Computed values

Crystal	Symmetry	Case	Method	Remark	Unit-cell edge length c [angstrom]
AuBiSe2	P3m1	at 8 GPa	DFT (PBEsol)	doubtful	7.424